Within HSE06 on r2SCAN geometries, an O atom (bonded to 2 In and 1 Ga; 3.29 Å from the defect) at an O vacancy holding one H (charge +1; as H on metal; the missing O was bonded to 2 In and 1 Zn; nearest metals In at 2.0 Å, In at 2.2 Å, Zn at 2.6 Å, Ga at 3.4 Å and Ga at 3.6 Å) in amorphous InGaZnO4 (remark: such values missed their lab check; a learned potential made the glass; includes a lasting rearrangement of the glass) is found to have an electric quadrupole coupling constant C_Q of the O-17 nucleus of 3.84 MHz.